Simulation summary

r2SCAN predicts that Ba$_{6}$In$_{2}$O [No. 14] has a states at the Fermi level per eV per atom of its element (Ba 5d) of 0.54, a states at the Fermi level per eV per atom of its element (In 5s) of 0.020, a states at the Fermi level per eV per atom of its element (In 5p) of 1.65 and a states at the Fermi level per eV per atom of its element (O 2p) of 0.025.